Computed values

We ran LAK on r2SCAN+rVV10 geometries on γ-InSe:Zn (R3m) with 6.25% of In replaced by Zn (1.1 × 10^21 cm^-3) (bulk, neutral dopants in a periodic supercell, site with 3 Se and 1 In neighbors below the layer midplane (along z), pristine r2SCAN+rVV10 lattice constants, 3m site symmetry, SOC neglected) (remark: not checked against measurements; another form is close in energy, and other methods may prefer it) and found that its Zn-projected weight of the conduction-band edge is 1.2 % and its minority-spin CBM minus majority-spin CBM is 0.014 eV.